Simulation summary

a shorted capacitor of wurtzite Al0.67Sc0.33N (0001) on Pt(111) and under Pd(111), 8 cation planes thick, ordered alloy with zigzag chains of the rarer cation, fcc Pt and fcc Pd strained to fit the film, abrupt single-domain model, polarized away from the top interface, planes counted from the interface that the polarization points away from
functional: r2SCAN+rVV10
remark: not checked against measurements
layer-averaged cation Bader charge (cation layer 7): 2.23 e
layer-averaged cation Bader charge (cation layer 8): 2.19 e

a shorted capacitor of wurtzite AlN (0001) between Cr(111) electrodes, 8 cation planes thick, bcc Cr strained to fit the film, abrupt single-domain model, planes counted from the interface that the polarization points away from
functional: r2SCAN+rVV10
remark: not checked against measurements; an electrode reconstructed
layer-averaged cation Bader charge (cation layer 7): 2.39 e
layer-averaged cation Bader charge (cation layer 8): 2.05 e